Calculated properties

With MACE-MPA-0 (machine-learned potential), we obtain for SnGe$_{2}$SiTe$_{8}$ (space group #81) a VRH shear modulus G of 6.18 GPa, an E$_{VRH}$ of 16.20 GPa, an elastic stiffness constant C$_{11}$ of 20.25 GPa, an elastic stiffness constant C$_{12}$ of 6.73 GPa, an elastic stiffness constant C$_{13}$ of 15.40 GPa and an elastic stiffness constant C$_{33}$ of 23.77 GPa.
Calculations on Fe$_{4}$Pt$_{3}$Mn (space group #12) with PET-OMat-S (machine-learned potential) yield a VRH shear modulus G of 97.33 GPa, an E$_{VRH}$ of 224.1 GPa, an isotropic Poisson ratio (VRH) of 0.151, a longitudinal wave velocity of the polycrystalline aggregate of 4.153 km s⁻¹, a polycrystalline shear wave velocity of 2.662 km s⁻¹ and a Debye temperature Θ$_{D}$ from the average sound velocity of 369.8 K.
With MACE-MPA-0 (machine-learned potential), we obtain for HfCrNb2C4 (space group C2/m) a VRH shear modulus G of 159.9 GPa, an E$_{VRH}$ of 400.1 GPa, an isotropic Poisson ratio (VRH) of 0.251, a longitudinal wave velocity of the polycrystalline aggregate of 7.420 km s⁻¹, a polycrystalline shear wave velocity of 4.277 km s⁻¹ and a Debye temperature Θ$_{D}$ from the average sound velocity of 635.2 K.
Calculations on ZnGeO$_{3}$ (space group #155) with SevenNet-l3i5 (machine-learned potential) yield a VRH shear modulus G of 59.69 GPa, an E$_{VRH}$ of 161.3 GPa, an elastic stiffness constant C$_{11}$ of 280.2 GPa, an elastic stiffness constant C$_{12}$ of 172.9 GPa, an elastic stiffness constant C$_{13}$ of 103.5 GPa and an elastic stiffness constant C$_{33}$ of 306.3 GPa.
With SevenNet-0 (machine-learned potential), we obtain for ScNbO$_{4}$ (space group #15) a VRH shear modulus G of 51.97 GPa, an E$_{VRH}$ of 138.5 GPa, a relative energy E$_{rel}$ (reference: P$\bar{4}$m2 structure) of -105.7 meV atom⁻¹, an isotropic Poisson ratio (VRH) of 0.332, a longitudinal wave velocity of the polycrystalline aggregate of 6.507 km s⁻¹ and a polycrystalline shear wave velocity of 3.263 km s⁻¹.
Calculations on Ag$_{2}$CdSnSe$_{3}$Te (space group #8) with MACE-MPA-0+D3(BJ) (machine-learned potential) yield a VRH shear modulus G of 8.90 GPa, an E$_{VRH}$ of 25.00 GPa, an isotropic Poisson ratio (VRH) of 0.405, a longitudinal wave velocity of the polycrystalline aggregate of 3.096 km s⁻¹, a polycrystalline shear wave velocity of 1.237 km s⁻¹ and a Debye temperature Θ$_{D}$ from the average sound velocity of 135.9 K.
Calculations on IrCuN$_{4}$ (space group #65) with SevenNet-l3i5 (machine-learned potential) yield a VRH shear modulus G of 65.25 GPa, an E$_{VRH}$ of 172.9 GPa, an isotropic Poisson ratio (VRH) of 0.325, a longitudinal wave velocity of the polycrystalline aggregate of 5.540 km s⁻¹, a polycrystalline shear wave velocity of 2.821 km s⁻¹ and a Debye temperature Θ$_{D}$ from the average sound velocity of 429.5 K.
With MACE-MPA-0 (machine-learned potential), we obtain for Co$_{2}$Cu$_{2}$NiAl$_{5}$ (space group #2) a VRH shear modulus G of 65.29 GPa, an E$_{VRH}$ of 172.5 GPa, an isotropic Poisson ratio (VRH) of 0.321, a longitudinal wave velocity of the polycrystalline aggregate of 6.450 km s⁻¹, a polycrystalline shear wave velocity of 3.310 km s⁻¹ and a Debye temperature Θ$_{D}$ from the average sound velocity of 479.2 K.
With SevenNet-l3i5 (machine-learned potential), we obtain for Fe$_{4}$Ni$_{2}$GaSn (space group #115) (remark: doubtful: it relaxed to a cell whose proportions differ from the given one's by over 8%) a VRH shear modulus G of 37.38 GPa, an E$_{VRH}$ of 103.7 GPa, an elastic stiffness constant C$_{11}$ of 209.4 GPa, an elastic stiffness constant C$_{12}$ of 96.54 GPa, an elastic stiffness constant C$_{13}$ of 149.0 GPa and an elastic stiffness constant C$_{33}$ of 167.7 GPa.
Calculations on ZrPd7 (space group Fm-3m) (at 3 GPa) with SevenNet-l3i5 (machine-learned potential) yield a VRH shear modulus G of 60.12 GPa, an E$_{VRH}$ of 163.9 GPa, an elastic stiffness constant C$_{11}$ of 243.9 GPa, an elastic stiffness constant C$_{12}$ of 176.6 GPa, an elastic stiffness constant C$_{44}$ of 88.65 GPa and an isotropic Poisson ratio (VRH) of 0.363.
Calculations on KHF$_{2}$ (space group #12) (lattice fixed to that of TlHF$_{2}$) with N12 yield a VRH shear modulus G of 6.71 GPa, an E$_{VRH}$ of 16.29 GPa, an isotropic Poisson ratio (VRH) of 0.213, a longitudinal wave velocity of the polycrystalline aggregate of 3.336 km s⁻¹ and a polycrystalline shear wave velocity of 2.014 km s⁻¹.
Calculations on Zr$_{2}$Ti$_{2}$Mo$_{3}$N$_{7}$ (space group #160) with PET-OMat-S (machine-learned potential) yield a VRH shear modulus G of 104.2 GPa, an E$_{VRH}$ of 276.9 GPa, an elastic stiffness constant C$_{11}$ of 381.2 GPa, an elastic stiffness constant C$_{12}$ of 189.2 GPa, an elastic stiffness constant C$_{13}$ of 225.8 GPa and an elastic stiffness constant C$_{33}$ of 375.1 GPa.
Calculations on Hf$_{5}$Al$_{3}$ (space group #140) with PET-OMat-S (machine-learned potential) yield a VRH shear modulus G of 41.11 GPa, an E$_{VRH}$ of 110.0 GPa, an elastic stiffness constant C$_{11}$ of 207.2 GPa, an elastic stiffness constant C$_{12}$ of 89.29 GPa, an elastic stiffness constant C$_{13}$ of 60.94 GPa and an elastic stiffness constant C$_{33}$ of 188.0 GPa.
With MACE-MPA-0 (machine-learned potential), we obtain for Fe4Co3Pd (space group I4/mmm) (remark: doubtful: it relaxed to a cell whose proportions differ from the given one's by over 8%) a VRH shear modulus G of 78.66 GPa, an E$_{VRH}$ of 208.0 GPa, an elastic stiffness constant C$_{11}$ of 329.1 GPa, an elastic stiffness constant C$_{12}$ of 83.12 GPa, an elastic stiffness constant C$_{13}$ of 172.7 GPa and an elastic stiffness constant C$_{33}$ of 237.5 GPa.
With PET-MAD-S 1.6 (machine-learned potential), we obtain for Sc$_{3}$As$_{2}$Se (space group #164) a VRH shear modulus G of 53.63 GPa, an E$_{VRH}$ of 132.0 GPa, an elastic stiffness constant C$_{11}$ of 151.7 GPa, an elastic stiffness constant C$_{12}$ of 41.84 GPa, an elastic stiffness constant C$_{13}$ of 53.34 GPa and an elastic stiffness constant C$_{33}$ of 135.1 GPa.
With MACE-MPA-0 (machine-learned potential), we obtain for SrPbTeO$_{6}$ (space group #149) (lattice fixed to that of SrSnTeO$_{6}$) a VRH shear modulus G of 37.12 GPa, an E$_{VRH}$ of 99.00 GPa, an elastic stiffness constant C$_{11}$ of 200.9 GPa, an elastic stiffness constant C$_{12}$ of 122.7 GPa, an elastic stiffness constant C$_{13}$ of 54.33 GPa and an elastic stiffness constant C$_{33}$ of 108.2 GPa.
With PET-MAD-S 1.6 (machine-learned potential), we obtain for MgBeCd$_{2}$Te$_{4}$ (space group #156) (lattice fixed to that of MgBeZn$_{2}$Te$_{4}$) a VRH shear modulus G of 11.88 GPa, an E$_{VRH}$ of 33.56 GPa, an elastic stiffness constant C$_{11}$ of 77.45 GPa, an elastic stiffness constant C$_{12}$ of 54.04 GPa, an elastic stiffness constant C$_{13}$ of 50.78 GPa and an elastic stiffness constant C$_{33}$ of 113.9 GPa.
Calculations on Zn$_{3}$SnS$_{4}$ (space group #221) with PET-MAD-S 1.6 (machine-learned potential) yield a VRH shear modulus G of 38.57 GPa, an E$_{VRH}$ of 99.78 GPa, an elastic stiffness constant C$_{11}$ of 135.6 GPa, an elastic stiffness constant C$_{12}$ of 52.98 GPa, an elastic stiffness constant C$_{44}$ of 36.84 GPa and an isotropic Poisson ratio (VRH) of 0.293.
Calculations on HfFe$_{2}$Ge (space group #225) with vdW-DF (remark: doubtful: differences from other cells or methods may come from unequal k-meshes, smearings or other settings) yield a VRH shear modulus G of 118.1 GPa, an E$_{VRH}$ of 300.1 GPa, an elastic stiffness constant C$_{11}$ of 350.3 GPa, an elastic stiffness constant C$_{12}$ of 152.4 GPa and an elastic stiffness constant C$_{44}$ of 132.8 GPa.
With EAM (force field), we obtain for Pt$_{5}$Au$_{3}$ (space group #166) a VRH shear modulus G of 38.82 GPa, an E$_{VRH}$ of 110.3 GPa, an elastic stiffness constant C$_{11}$ of 285.4 GPa, an elastic stiffness constant C$_{12}$ of 203.4 GPa, an elastic stiffness constant C$_{13}$ of 201.1 GPa and an elastic stiffness constant C$_{33}$ of 307.9 GPa.
With MACE-MPA-0 (machine-learned potential), we obtain for HfGeO4 (space group P21/c) a VRH shear modulus G of 98.11 GPa, an E$_{VRH}$ of 250.2 GPa, an isotropic Poisson ratio (VRH) of 0.275, a longitudinal wave velocity of the polycrystalline aggregate of 6.350 km s⁻¹, a polycrystalline shear wave velocity of 3.538 km s⁻¹ and a Debye temperature Θ$_{D}$ from the average sound velocity of 525.4 K.
Calculations on CuAu6Al (space group P4/mmm) with MACE-MPA-0 (machine-learned potential) yield a VRH shear modulus G of 20.48 GPa, an E$_{VRH}$ of 58.33 GPa, an elastic stiffness constant C$_{11}$ of 148.3 GPa, an elastic stiffness constant C$_{12}$ of 116.1 GPa, an elastic stiffness constant C$_{13}$ of 118.5 GPa and an elastic stiffness constant C$_{33}$ of 148.8 GPa.
Calculations on Zn$_{3}$BeN$_{2}$O (space group #123) with MACE-MPA-0 (machine-learned potential) yield a VRH shear modulus G of 39.39 GPa, an E$_{VRH}$ of 108.6 GPa, an elastic stiffness constant C$_{11}$ of 265.8 GPa, an elastic stiffness constant C$_{12}$ of 69.49 GPa, an elastic stiffness constant C$_{13}$ of 106.0 GPa and an elastic stiffness constant C$_{33}$ of 239.6 GPa.
With DFT-PBEsol, we obtain for V2Mn3CoPb2 (space group R3m) a VRH shear modulus G of 67.46 GPa, an E$_{VRH}$ of 181.8 GPa, an elastic stiffness constant C$_{11}$ of 290.4 GPa, an elastic stiffness constant C$_{12}$ of 154.1 GPa, an elastic stiffness constant C$_{13}$ of 149.8 GPa and an elastic stiffness constant C$_{33}$ of 295.8 GPa.